DFT results

Crystal & System & Functional & Remark & e²qQ/h of ⁷³Ge [MHz] & Spin-up minus spin-down electron count in the atom's Voronoi cell [electrons] \\
\hline
rutile GeO$_2$ & aluminum dopant on a germanium site next to an oxygen vacancy, charge 0, spin 1/2, about C2v symmetry, nucleus: Ge with 6 O at 1.87 to 1.91 Å, 3.42 Å from the atom with the most spin, mean of 4 alike & PBEsol on HSE06 geometries & this charge is never the stable one & 14.5 & 0.006 \\